Relaxed structures from a DFT study of these cases:
- interstitial N in Ti2AlC (P63/mmc)
- a neutral Al vacancy in Ti2AlC (P63/mmc)
- N trapped at a vacancy of Al in Ti2AlC (P63/mmc)
- a neutral C vacancy in Ti2AlC (P63/mmc)
- N trapped at a vacancy of C in Ti2AlC (P63/mmc)
- a neutral Ti vacancy in Ti2AlC (P63/mmc); reconstructed, with one Al atom moved from its own site to a site of Ti
- N trapped at a vacancy of Ti in Ti2AlC (P63/mmc)
- N migration by the interstitial mechanism in Ti2AlC (P63/mmc)

They can include metastable forms, forms that only their symmetry keeps from distorting, and reference structures, such as a clean host or a free molecule. Many lattices were held, and may come from another functional. Learned potentials proposed many of the starting structures, and made any amorphous part.

A supercell (32 Al, 32 C, 1 N and 64 Ti atoms), relaxed in r2SCAN:
129
Lattice="6.1131 -10.5883 0 -6.1131 -10.5883 0 0 0 -13.7095" pbc="T T T"
C 1.525 -18.531 -13.664
C 6.113 -10.587 -13.666
C 4.587 -7.943 -13.664
Ti -1.538 -16.746 -12.559
Ti 1.537 -16.746 -12.559
Ti -3.06 -14.12 -12.566
Ti 0 -14.115 -12.559
Ti 3.059 -14.12 -12.566
Ti -4.572 -11.489 -12.558
Ti -1.525 -11.474 -12.559
Ti 1.524 -11.474 -12.559
Ti 4.572 -11.489 -12.558
Ti -3.036 -8.827 -12.559
Ti 0 -8.82 -12.566
Ti 3.036 -8.826 -12.559
Ti -1.525 -6.174 -12.565
Ti 1.525 -6.174 -12.565
Ti 0 -3.535 -12.564
Ti -0.001 -19.413 -12.372
N -0.001 -19.412 -10.282
Al 0 -17.478 -10.281
Al -1.551 -14.96 -10.282
Al 1.55 -14.96 -10.282
Al -3.035 -12.391 -10.282
Al 0 -12.355 -10.282
Al 3.035 -12.392 -10.282
Al -4.44 -9.792 -10.282
Al 4.439 -9.793 -10.281
Al -1.486 -9.707 -10.282
Al 1.485 -9.707 -10.282
Al -3.035 -7.045 -10.282
Al 0 -7.046 -10.282
Al 3.035 -7.045 -10.282
Al -1.524 -4.411 -10.282
Al 1.523 -4.411 -10.282
Al 0 -1.788 -10.282
Ti 0 -19.413 -8.191
Ti -1.538 -16.746 -8.004
Ti 1.537 -16.746 -8.004
Ti -3.06 -14.12 -7.997
Ti 0 -14.115 -8.004
Ti 3.059 -14.12 -7.997
Ti -4.572 -11.489 -8.005
Ti -1.525 -11.474 -8.004
Ti 1.524 -11.474 -8.004
Ti 4.572 -11.489 -8.005
Ti -3.036 -8.827 -8.004
Ti 0 -8.82 -7.997
Ti 3.035 -8.826 -8.004
Ti -1.525 -6.174 -7.998
Ti 1.524 -6.174 -7.998
Ti 0 -3.535 -7.999
C 1.526 -18.531 -6.899
C 0 -15.882 -6.854
C -3.056 -10.59 -6.854
C 3.055 -10.59 -6.854
C 6.113 -10.586 -6.898
C 4.587 -7.943 -6.899
C -1.529 -13.236 -6.847
C 1.529 -13.236 -6.847
C 0 -10.588 -6.848
C -1.527 -7.94 -6.845
C 1.526 -7.94 -6.845
C -3.055 -5.294 -6.844
C 0 -5.295 -6.844
C 3.054 -5.294 -6.844
C -1.528 -2.65 -6.844
C 1.527 -2.65 -6.844
Ti 0 -17.668 -5.739
Ti -1.527 -15.001 -5.698
Ti 1.527 -15.001 -5.698
Ti -3.057 -12.351 -5.698
Ti 0 -12.353 -5.701
Ti 3.056 -12.351 -5.698
Ti -4.602 -9.696 -5.739
Ti -1.53 -9.707 -5.698
Ti 1.529 -9.707 -5.698
Ti 4.601 -9.696 -5.739
Ti -3.063 -7.064 -5.706
Ti 0 -7.059 -5.694
Ti 3.063 -7.064 -5.706
Ti -1.528 -4.413 -5.694
Ti 1.527 -4.413 -5.694
Ti 0 -1.757 -5.707
Al 0 -19.412 -3.427
Al -1.51 -16.785 -3.427
Al 1.51 -16.785 -3.427
Al -3.056 -14.119 -3.427
Al 0 -14.119 -3.427
Al 3.055 -14.119 -3.427
Al -1.529 -11.472 -3.427
Al 1.528 -11.472 -3.427
Al -4.591 -11.448 -3.427
Al 4.59 -11.448 -3.427
Al -3.081 -8.831 -3.427
Al 0 -8.825 -3.427
Al 3.081 -8.832 -3.427
Al -1.539 -6.185 -3.427
Al 1.538 -6.185 -3.427
Al 0 -3.518 -3.427
Ti -1.527 -15.001 -1.156
Ti 1.527 -15.001 -1.156
Ti -3.057 -12.352 -1.156
Ti 0 -12.353 -1.153
Ti 3.057 -12.352 -1.156
Ti -1.53 -9.707 -1.156
Ti 1.529 -9.707 -1.156
Ti 0 -7.059 -1.16
Ti -1.528 -4.413 -1.16
Ti 1.527 -4.413 -1.16
Ti 0 -17.668 -1.115
Ti -4.602 -9.696 -1.115
Ti 4.601 -9.696 -1.115
Ti -3.063 -7.064 -1.148
Ti 3.063 -7.064 -1.148
Ti 0 -1.757 -1.147
C 0 -15.882 0
C -1.529 -13.237 -0.007
C 1.529 -13.237 -0.007
C -3.056 -10.59 0
C 0 -10.588 -0.006
C 3.055 -10.59 0
C -1.527 -7.94 -0.008
C 1.526 -7.94 -0.008
C -3.055 -5.294 -0.01
C 0 -5.295 -0.01
C 3.054 -5.294 -0.01
C -1.528 -2.65 -0.01
C 1.527 -2.65 -0.01

A supercell (31 Al, 32 C, 1 N and 64 Ti atoms), relaxed in r2SCAN:
128
Lattice="6.1131 -10.5883 0 -6.1131 -10.5883 0 0 0 -13.7095" pbc="T T T"
C 0 -15.891 -13.684
C -1.525 -13.239 -13.696
C 1.524 -13.239 -13.696
C -3.054 -10.589 -13.707
C 0 -10.59 -13.696
C 3.054 -10.588 -13.707
C -4.586 -7.944 -13.697
C -1.528 -7.941 -13.704
C 1.528 -7.941 -13.704
C 4.585 -7.944 -13.697
Ti 0 -19.427 -12.563
Ti -3.072 -14.111 -12.574
Ti 3.071 -14.111 -12.574
Ti -4.601 -11.491 -12.604
Ti 4.6 -11.491 -12.604
Ti -3.056 -8.827 -12.551
Ti 0 -8.82 -12.555
Ti 3.056 -8.827 -12.551
Ti -1.517 -6.169 -12.571
Ti 1.516 -6.169 -12.571
Ti 0 -3.508 -12.648
Ti -1.536 -16.767 -12.547
Ti 1.535 -16.767 -12.547
Ti 0 -14.118 -12.54
Ti -1.531 -11.473 -12.549
Ti 1.53 -11.473 -12.549
Al 0 -17.663 -10.281
Al -1.561 -14.988 -10.281
Al 1.56 -14.988 -10.281
Al -3.087 -12.352 -10.281
Al 3.086 -12.352 -10.281
Al 0 -12.348 -10.281
Al -4.59 -9.738 -10.281
Al -1.527 -9.707 -10.281
Al 1.526 -9.707 -10.281
Al 4.589 -9.738 -10.281
Al -3.038 -7.05 -10.281
Al 0 -7.045 -10.281
Al 3.037 -7.05 -10.281
Al -1.497 -4.385 -10.281
Al 1.496 -4.385 -10.281
Al 0 -1.786 -10.282
Ti 0 -19.427 -8
Ti -1.536 -16.766 -8.015
Ti 1.535 -16.766 -8.016
Ti -3.072 -14.111 -7.989
Ti 0 -14.118 -8.023
Ti 3.071 -14.111 -7.989
Ti -4.601 -11.491 -7.959
Ti -1.531 -11.473 -8.013
Ti 1.53 -11.473 -8.013
Ti 4.6 -11.491 -7.959
Ti -3.056 -8.827 -8.011
Ti 0 -8.82 -8.008
Ti 3.056 -8.827 -8.011
Ti -1.517 -6.168 -7.991
Ti 1.516 -6.168 -7.991
Ti 0 -3.508 -7.915
C 0 -15.89 -6.878
C -1.524 -13.239 -6.866
C 1.524 -13.239 -6.866
C -3.054 -10.588 -6.856
C 0 -10.59 -6.866
C 3.054 -10.588 -6.856
C -4.586 -7.944 -6.865
C -1.528 -7.941 -6.859
C 1.528 -7.941 -6.858
C 4.585 -7.944 -6.865
C -3.057 -5.295 -6.849
C 0 -5.284 -6.789
C 3.056 -5.295 -6.849
C -1.522 -2.645 -6.753
C 1.522 -2.645 -6.753
C 0 -0.002 -6.809
Ti 0 -17.648 -5.715
Ti -1.51 -15.005 -5.718
Ti 1.509 -15.005 -5.718
Ti 0 -12.357 -5.713
Ti -3.02 -12.344 -5.694
Ti 3.019 -12.344 -5.694
Ti -4.571 -9.697 -5.698
Ti -1.522 -9.706 -5.709
Ti 1.521 -9.706 -5.709
Ti 4.571 -9.697 -5.698
Ti -3.062 -7.069 -5.709
Ti 0 -7.07 -5.688
Ti 3.061 -7.069 -5.709
Ti -1.583 -4.443 -5.672
Ti 1.582 -4.443 -5.671
Ti 0 -1.711 -5.488
Al 0 -19.402 -3.427
Al -1.508 -16.783 -3.427
Al 1.508 -16.782 -3.427
Al -2.937 -14.14 -3.427
Al -0.001 -14.132 -3.427
Al 2.938 -14.139 -3.427
Al -1.479 -11.456 -3.427
Al 1.478 -11.457 -3.427
Al -4.45 -11.441 -3.427
Al 4.448 -11.441 -3.427
Al -3.037 -8.802 -3.427
Al 0 -8.826 -3.427
Al 3.036 -8.802 -3.427
Al -1.569 -6.224 -3.427
Al 1.568 -6.224 -3.427
N -0.001 -1.874 -3.428
Ti 0 -1.712 -1.365
Ti -3.02 -12.344 -1.159
Ti 3.019 -12.344 -1.159
Ti -4.571 -9.697 -1.155
Ti 4.571 -9.697 -1.155
Ti 0 -7.07 -1.165
Ti -1.583 -4.443 -1.182
Ti 1.582 -4.443 -1.182
Ti 0 -17.648 -1.138
Ti -1.51 -15.005 -1.135
Ti 1.509 -15.005 -1.135
Ti 0 -12.357 -1.141
Ti -1.521 -9.706 -1.144
Ti 1.521 -9.706 -1.144
Ti -3.062 -7.069 -1.144
Ti 3.061 -7.069 -1.144
C 0 -5.284 -0.064
C -1.522 -2.645 -0.1
C 1.522 -2.645 -0.101
C -3.057 -5.295 -0.004
C 3.056 -5.295 -0.004
C 0 -0.002 -0.044

A supercell (32 Al, 31 C, 1 N and 64 Ti atoms), relaxed in r2SCAN:
128
Lattice="6.1131 -10.5883 0 -6.1131 -10.5883 0 0 0 -13.7095" pbc="T T T"
Ti 0.001 -19.427 -12.566
Ti -1.527 -16.769 -12.559
Ti 1.529 -16.769 -12.559
Ti -3.059 -14.116 -12.559
Ti 0.001 -14.118 -12.558
Ti 3.06 -14.116 -12.559
Ti -4.596 -11.464 -12.566
Ti -1.531 -11.47 -12.558
Ti 1.532 -11.47 -12.558
Ti 4.598 -11.464 -12.566
Ti -3.056 -8.824 -12.557
Ti 0.001 -8.824 -12.56
Ti 3.057 -8.824 -12.557
Ti -1.528 -6.176 -12.56
Ti 1.529 -6.176 -12.56
Ti 0.001 -3.529 -12.557
Al 0.001 -17.654 -10.287
Al -1.529 -14.999 -10.284
Al 1.53 -14.999 -10.284
Al -3.063 -12.347 -10.287
Al 0.001 -12.35 -10.284
Al 3.065 -12.347 -10.287
Al -4.586 -9.706 -10.287
Al -1.524 -9.703 -10.282
Al 1.526 -9.703 -10.282
Al 4.588 -9.705 -10.286
Al -3.053 -7.055 -10.282
Al 0.001 -7.057 -10.283
Al 3.055 -7.055 -10.282
Al -1.527 -4.413 -10.282
Al 1.529 -4.413 -10.282
Al 0.001 -1.76 -10.287
Ti 0.001 -19.413 -8.005
Ti -1.527 -16.765 -8.006
Ti 1.529 -16.765 -8.006
Ti -3.056 -14.118 -8.006
Ti 0.001 -14.118 -8.007
Ti 3.058 -14.118 -8.006
Ti -4.585 -11.471 -8.005
Ti -1.528 -11.471 -8.007
Ti 1.529 -11.471 -8.007
Ti 4.586 -11.471 -8.005
Ti -3.056 -8.824 -8.007
Ti 0.001 -8.823 -8.005
Ti 3.057 -8.824 -8.007
Ti -1.527 -6.177 -8.005
Ti 1.529 -6.177 -8.005
Ti 0.001 -3.53 -8.006
C 0.001 -15.883 -6.856
C -1.528 -13.235 -6.856
C 1.53 -13.235 -6.856
C -3.056 -10.588 -6.855
C 0.001 -10.588 -6.855
C 3.058 -10.588 -6.855
C -4.584 -7.941 -6.855
C -1.528 -7.941 -6.854
C 1.53 -7.941 -6.854
C 4.586 -7.941 -6.855
C -3.056 -5.294 -6.855
C 0.001 -5.293 -6.854
C 3.057 -5.294 -6.855
C -1.527 -2.647 -6.855
C 1.529 -2.647 -6.855
C 0.001 0 -6.855
Ti 0.001 -17.647 -5.703
Ti -1.527 -14.999 -5.705
Ti 1.529 -14.999 -5.705
Ti -3.056 -12.352 -5.703
Ti 0.001 -12.353 -5.705
Ti 3.057 -12.352 -5.703
Ti -4.584 -9.706 -5.704
Ti -1.528 -9.706 -5.703
Ti 1.529 -9.706 -5.703
Ti 4.586 -9.706 -5.704
Ti -3.056 -7.059 -5.703
Ti 0.001 -7.058 -5.703
Ti 3.058 -7.059 -5.703
Ti -1.528 -4.411 -5.703
Ti 1.529 -4.411 -5.703
Ti 0.001 -1.764 -5.704
Al 0.001 -19.416 -3.423
Al -1.528 -16.763 -3.428
Al 1.529 -16.763 -3.428
Al -3.053 -14.121 -3.428
Al 0.001 -14.119 -3.427
Al 3.055 -14.121 -3.428
Al -4.586 -11.471 -3.423
Al -1.524 -11.474 -3.428
Al 1.526 -11.474 -3.428
Al 4.588 -11.471 -3.423
Al -3.063 -8.83 -3.423
Al 0.001 -8.827 -3.426
Al 3.065 -8.83 -3.423
Al -1.529 -6.178 -3.426
Al 1.53 -6.178 -3.426
Al 0.001 -3.523 -3.423
Ti 0.001 -17.647 -1.152
Ti -3.056 -12.353 -1.152
Ti 3.057 -12.353 -1.152
Ti -1.531 -9.707 -1.151
Ti 1.532 -9.707 -1.151
Ti -3.059 -7.061 -1.151
Ti 0.001 -7.058 -1.151
Ti 3.06 -7.061 -1.151
Ti -1.527 -4.408 -1.151
Ti 1.529 -4.408 -1.151
Ti -1.528 -15 -1.149
Ti 1.529 -15 -1.149
Ti 0.001 -12.352 -1.149
Ti -4.596 -9.712 -1.144
Ti 4.598 -9.712 -1.143
Ti 0.001 -1.75 -1.143
C 0.001 -15.883 0.001
C -1.528 -13.235 0.001
C 1.53 -13.235 0.001
C -3.064 -10.588 0
C 0.001 -10.588 0
C 3.065 -10.588 0
C -4.588 -7.949 0
C -1.528 -7.941 -0.001
C 1.53 -7.941 -0.001
C 4.589 -7.949 0
C -3.056 -5.294 0
C 0.001 -5.293 -0.001
C 3.057 -5.294 0
C -1.524 -2.639 0
C 1.525 -2.639 0
N 0.001 0 0

A supercell (32 Al, 32 C, 1 N and 63 Ti atoms), relaxed in r2SCAN:
128
Lattice="6.1131 -10.5883 0 -6.1131 -10.5883 0 0 0 -13.7095" pbc="T T T"
C -1.528 -18.522 -13.696
C 1.528 -18.522 -13.696
C -3.064 -10.591 -13.695
C 0 -10.587 -13.703
C 3.064 -10.591 -13.695
C -1.528 -7.938 -13.706
C 1.528 -7.938 -13.706
C 0 -21.135 -13.649
Ti -1.53 -16.751 -12.557
Ti 1.53 -16.751 -12.557
Ti -3.048 -14.113 -12.557
Ti 0 -14.116 -12.556
Ti 3.049 -14.113 -12.557
Ti -1.53 -11.47 -12.556
Ti 1.53 -11.47 -12.556
Ti 0 -8.819 -12.554
Ti -1.519 -6.174 -12.565
Ti 1.519 -6.174 -12.565
Ti 0 -3.519 -12.587
Ti 0 -19.38 -12.526
Ti -4.588 -11.479 -12.538
Ti 4.588 -11.479 -12.538
Ti -3.049 -8.817 -12.549
Ti 3.049 -8.817 -12.548
Al 0 -17.611 -10.28
Al -1.531 -14.997 -10.281
Al 1.531 -14.997 -10.281
Al -3.042 -12.366 -10.289
Al 0 -12.358 -10.284
Al 3.042 -12.366 -10.289
Al -4.568 -9.697 -10.285
Al -1.525 -9.703 -10.278
Al 1.525 -9.703 -10.278
Al 4.568 -9.697 -10.285
Al 0 -7.051 -10.278
Al -3.048 -7.047 -10.279
Al 3.048 -7.047 -10.279
Al -1.515 -4.405 -10.279
Al 1.515 -4.405 -10.279
Al 0 -1.803 -10.287
Ti 0 -19.398 -8.028
Ti -1.53 -16.765 -8.002
Ti 1.53 -16.765 -8.002
Ti -3.058 -14.121 -8.005
Ti 0 -14.122 -8.011
Ti 3.058 -14.121 -8.005
Ti -4.559 -11.491 -8.036
Ti -1.527 -11.472 -8.008
Ti 1.527 -11.472 -8.008
Ti 4.559 -11.491 -8.036
Ti -3.059 -8.829 -7.994
Ti 0 -8.825 -7.996
Ti 3.059 -8.829 -7.995
Ti -1.519 -6.177 -7.991
Ti 1.519 -6.177 -7.991
Ti 0 -3.528 -7.965
C 0 -0.008 -7.009
C 0 -15.895 -6.852
C -1.528 -13.239 -6.859
C 1.528 -13.239 -6.86
C -3.061 -10.595 -6.861
C 0 -10.588 -6.85
C 3.061 -10.595 -6.861
C -4.587 -7.947 -6.859
C 4.586 -7.947 -6.859
C -4.581 -13.236 -6.835
C 4.581 -13.236 -6.835
C -1.53 -7.947 -6.845
C 1.53 -7.947 -6.845
C -3.052 -5.298 -6.843
C 0 -5.291 -6.809
C 3.051 -5.298 -6.843
Ti 0 -17.66 -5.694
Ti -1.52 -15.003 -5.706
Ti 1.52 -15.003 -5.706
Ti -3.039 -12.364 -5.701
Ti 0 -12.357 -5.708
Ti 3.039 -12.364 -5.702
Ti -4.633 -9.737 -5.708
Ti -1.536 -9.716 -5.695
Ti 1.536 -9.717 -5.695
Ti 4.633 -9.737 -5.708
Ti -3.062 -7.069 -5.701
Ti 0 -7.068 -5.689
Ti 3.062 -7.069 -5.701
Ti -1.559 -4.423 -5.691
Ti 1.559 -4.423 -5.691
Ti 0 -1.667 -5.725
N -0.001 -0.168 -4.314
Al 0.001 -19.468 -3.43
Al -1.514 -16.758 -3.424
Al 1.514 -16.758 -3.424
Al -3.009 -14.136 -3.435
Al 0 -14.125 -3.427
Al 3.009 -14.136 -3.435
Al -1.477 -11.473 -3.426
Al 1.476 -11.473 -3.426
Al -4.471 -11.392 -3.424
Al 4.47 -11.393 -3.424
Al -3.052 -8.797 -3.418
Al 0 -8.829 -3.422
Al 3.052 -8.797 -3.418
Al -1.551 -6.211 -3.426
Al 1.55 -6.21 -3.426
Ti -3.08 -12.346 -1.157
Ti 3.08 -12.346 -1.157
Ti 0 -7.064 -1.159
Ti -1.558 -4.424 -1.159
Ti 1.558 -4.424 -1.159
Ti 0 -17.645 -1.149
Ti -1.52 -14.992 -1.148
Ti 1.52 -14.992 -1.148
Ti 0 -12.35 -1.143
Ti -4.582 -9.696 -1.11
Ti -1.526 -9.703 -1.142
Ti 1.526 -9.703 -1.142
Ti 4.582 -9.696 -1.11
Ti -3.057 -7.06 -1.145
Ti 3.057 -7.06 -1.145
Al 0 -1.667 -1.048
C 0 -15.879 0.001
C -1.536 -13.229 -0.003
C 1.536 -13.229 -0.003
C -3.049 -5.283 -0.007
C 0 -5.277 -0.039
C 3.049 -5.283 -0.007
C -1.527 -2.656 -0.012
C 1.527 -2.656 -0.012

A supercell (32 Al, 32 C, 1 N and 63 Ti atoms), relaxed in r2SCAN:
128
Lattice="6.1131 -10.5883 0 -6.1131 -10.5883 0 0 0 -13.7095" pbc="T T T"
C 1.527 -18.529 -13.697
C -0.001 -15.885 -13.684
C -1.527 -13.235 -13.7
C 1.527 -13.235 -13.7
C 0 -10.588 -13.695
C -1.53 -7.937 -13.704
C 1.529 -7.937 -13.704
C 4.585 -7.941 -13.697
Ti 0 -3.495 -12.672
Ti 0 -19.412 -12.557
Ti -3.067 -14.109 -12.578
Ti 3.067 -14.109 -12.578
Ti -4.61 -11.492 -12.615
Ti 4.609 -11.492 -12.615
Ti -3.054 -8.824 -12.55
Ti -0.001 -8.816 -12.553
Ti 3.053 -8.824 -12.55
Ti -1.514 -6.164 -12.576
Ti 1.513 -6.164 -12.576
Ti -1.535 -16.76 -12.548
Ti 1.534 -16.76 -12.548
Ti 0 -14.115 -12.543
Ti -1.532 -11.469 -12.55
Ti 1.531 -11.469 -12.55
Al 0 -17.661 -10.281
Al -1.562 -14.985 -10.283
Al 1.561 -14.985 -10.283
Al -3.096 -12.352 -10.285
Al 3.095 -12.353 -10.285
Al 0 -12.35 -10.285
Al -4.595 -9.744 -10.285
Al -1.528 -9.706 -10.283
Al 1.527 -9.706 -10.283
Al 4.594 -9.745 -10.285
Al -3.038 -7.048 -10.285
Al -0.001 -7.043 -10.284
Al 3.037 -7.048 -10.285
Al -1.493 -4.376 -10.287
Al 1.492 -4.376 -10.287
Al -0.001 -1.786 -10.287
Ti -0.001 -19.433 -7.999
Ti -1.536 -16.767 -8.018
Ti 1.534 -16.767 -8.018
Ti -3.075 -14.11 -7.988
Ti 0 -14.118 -8.024
Ti 3.074 -14.11 -7.988
Ti -4.605 -11.496 -7.953
Ti -1.533 -11.475 -8.014
Ti 1.532 -11.475 -8.014
Ti 4.604 -11.496 -7.953
Ti -3.058 -8.83 -8.013
Ti -0.001 -8.822 -8.009
Ti 3.057 -8.83 -8.013
Ti -1.517 -6.169 -7.993
Ti 1.516 -6.169 -7.993
Ti -0.001 -3.506 -7.904
C -0.001 -15.892 -6.882
C -1.526 -13.24 -6.867
C 1.525 -13.24 -6.867
C -3.056 -10.591 -6.856
C 0 -10.592 -6.869
C 3.055 -10.591 -6.856
C -4.587 -7.947 -6.868
C -1.53 -7.943 -6.862
C 1.529 -7.943 -6.862
C 4.586 -7.947 -6.868
C -3.057 -5.296 -6.852
C 3.056 -5.296 -6.852
C -0.001 -5.286 -6.789
C -0.001 -0.009 -6.801
C -1.518 -2.645 -6.741
C 1.517 -2.645 -6.741
Ti -0.001 -17.65 -5.718
Ti -1.51 -15.006 -5.721
Ti 1.508 -15.006 -5.721
Ti -0.001 -12.358 -5.715
Ti -3.023 -12.345 -5.688
Ti 3.022 -12.345 -5.688
Ti -4.573 -9.702 -5.694
Ti -1.523 -9.708 -5.709
Ti 1.522 -9.708 -5.71
Ti 4.572 -9.702 -5.694
Ti -3.064 -7.071 -5.713
Ti -0.001 -7.072 -5.69
Ti 3.063 -7.071 -5.713
Ti -1.585 -4.448 -5.67
Ti 1.584 -4.448 -5.67
Ti -0.001 -1.714 -5.447
Al -0.001 -19.39 -3.429
Al -1.507 -16.781 -3.428
Al 1.506 -16.781 -3.428
Al -2.93 -14.144 -3.433
Al -0.001 -14.131 -3.428
Al 2.929 -14.144 -3.433
Al -1.479 -11.454 -3.428
Al 1.477 -11.454 -3.428
Al -4.463 -11.441 -3.422
Al 4.461 -11.44 -3.422
Al -3.034 -8.801 -3.427
Al 0 -8.829 -3.427
Al 3.033 -8.8 -3.427
Al -1.571 -6.233 -3.431
Al 1.57 -6.232 -3.431
N -0.001 -1.896 -3.296
Al -0.001 -1.695 -1.307
Ti -3.019 -12.341 -1.165
Ti 3.018 -12.341 -1.166
Ti -4.57 -9.685 -1.155
Ti 4.569 -9.685 -1.155
Ti 0 -7.069 -1.168
Ti -1.589 -4.444 -1.192
Ti 1.588 -4.444 -1.192
Ti -0.001 -17.638 -1.137
Ti -1.507 -15.004 -1.138
Ti 1.506 -15.003 -1.138
Ti 0 -12.352 -1.142
Ti -1.519 -9.701 -1.141
Ti 1.518 -9.701 -1.141
Ti -3.064 -7.067 -1.146
Ti 3.063 -7.067 -1.145
C 0 -21.166 -0.061
C 0 -5.274 -0.076
C -1.525 -2.648 -0.133
C 1.524 -2.648 -0.132
C -3.057 -15.878 -0.008
C 3.056 -15.878 -0.008
C -3.06 -10.589 0
C 3.059 -10.589 0

A supercell (32 Al, 32 C, 1 N and 63 Ti atoms), relaxed in r2SCAN:
128
Lattice="6.1131 -10.5883 0 -6.1131 -10.5883 0 0 0 -13.7095" pbc="T T T"
C 0 -21.131 -13.678
C 1.522 -18.523 -13.682
C -0.003 -15.876 -13.698
C -3.069 -10.585 -13.698
C -0.002 -10.588 -13.695
C 3.068 -10.59 -13.703
C -1.534 -7.94 -13.696
C 1.528 -7.94 -13.707
C 4.583 -7.937 -13.694
Ti 0.017 -3.523 -12.659
Ti -1.541 -16.748 -12.563
Ti -3.073 -14.123 -12.605
Ti -0.004 -14.113 -12.554
Ti 3.054 -14.113 -12.563
Ti -4.597 -11.486 -12.57
Ti -1.534 -11.471 -12.552
Ti 1.533 -11.471 -12.555
Ti 4.594 -11.484 -12.561
Ti -1.513 -6.166 -12.575
Ti 1.517 -6.153 -12.606
Ti -0.005 -19.387 -12.53
Ti 1.529 -16.749 -12.546
Ti -3.055 -8.82 -12.54
Ti 0 -8.818 -12.549
Ti 3.051 -8.82 -12.549
Al -0.016 -17.626 -10.277
Al -1.554 -14.987 -10.283
Al 1.539 -14.987 -10.28
Al -3.073 -12.381 -10.285
Al 0.001 -12.353 -10.284
Al 3.069 -12.359 -10.281
Al -4.591 -9.736 -10.28
Al -1.525 -9.708 -10.283
Al 1.529 -9.707 -10.282
Al 4.585 -9.724 -10.279
Al -3.032 -7.036 -10.283
Al 0.018 -7.032 -10.283
Al 3.032 -7.037 -10.283
Al -1.488 -4.393 -10.285
Al 1.511 -4.399 -10.287
Al 0.006 -1.805 -10.283
Ti -0.003 -19.423 -8.013
Ti -1.538 -16.764 -7.999
Ti 1.532 -16.763 -8.014
Ti -3.078 -14.127 -7.963
Ti 0 -14.12 -8.012
Ti 3.07 -14.116 -7.996
Ti -4.584 -11.491 -7.991
Ti -1.53 -11.476 -8.012
Ti 1.535 -11.477 -8.006
Ti 4.587 -11.489 -7.993
Ti -3.056 -8.829 -8.018
Ti 0.001 -8.827 -8.01
Ti 3.057 -8.83 -8.007
Ti -1.514 -6.173 -7.991
Ti 1.522 -6.159 -7.96
Ti 0.02 -3.547 -7.923
C 1.523 -18.532 -6.875
C 0 -15.887 -6.864
C -1.525 -13.238 -6.857
C 1.531 -13.241 -6.858
C -3.057 -10.588 -6.865
C 0.001 -10.592 -6.865
C 3.061 -10.594 -6.854
C -1.531 -7.948 -6.866
C 1.529 -7.949 -6.855
C 4.586 -7.948 -6.861
C -3.054 -5.3 -6.852
C 0.007 -5.296 -6.758
C 3.058 -5.3 -6.811
C -1.518 -2.658 -6.799
C 1.531 -2.661 -6.763
C 0.002 -0.006 -6.85
Ti 0.002 -17.654 -5.712
Ti -1.511 -14.999 -5.7
Ti 1.52 -15.006 -5.711
Ti 0.006 -12.352 -5.709
Ti 3.053 -12.356 -5.686
Ti -3.03 -12.333 -5.694
Ti -4.581 -9.694 -5.706
Ti -1.531 -9.71 -5.706
Ti 1.528 -9.718 -5.702
Ti 4.586 -9.706 -5.696
Ti -3.068 -7.076 -5.716
Ti -0.01 -7.099 -5.692
Ti 3.061 -7.081 -5.699
Ti -1.578 -4.446 -5.676
Ti 0.003 -1.713 -5.691
Ti 1.575 -4.444 -5.49
Al 0.001 -19.381 -3.42
Al -1.517 -16.77 -3.424
Al 1.51 -16.779 -3.426
Al 0.03 -14.12 -3.428
Al 2.997 -14.146 -3.43
Al -2.951 -14.032 -3.43
Al 1.516 -11.467 -3.424
Al -1.477 -11.437 -3.426
Al 4.542 -11.425 -3.423
Al -4.494 -11.346 -3.43
Al -0.01 -8.87 -3.422
Al 3.054 -8.854 -3.421
Al -3.055 -8.81 -3.422
Al -1.605 -6.26 -3.429
Al 1.496 -6.315 -3.428
N 1.442 -4.366 -3.441
Ti 1.57 -4.429 -1.369
Ti -1.511 -14.993 -1.157
Ti -3.051 -12.324 -1.165
Ti 3.068 -12.346 -1.162
Ti -0.011 -7.09 -1.161
Ti 3.061 -7.077 -1.155
Ti -1.583 -4.438 -1.182
Ti 0.001 -17.637 -1.135
Ti 1.516 -14.999 -1.143
Ti 0.004 -12.345 -1.146
Ti -4.587 -9.683 -1.134
Ti -1.531 -9.7 -1.138
Ti 1.524 -9.709 -1.14
Ti 4.587 -9.691 -1.138
Ti -3.07 -7.068 -1.137
Al -0.01 -1.636 -1.107
C 0.006 -5.275 -0.104
C 3.048 -5.286 -0.052
C 1.525 -2.654 -0.1
C 3.059 -15.876 -0.004
C -1.536 -13.228 -0.005
C 1.534 -13.23 0.001
C -1.527 -2.656 -0.047
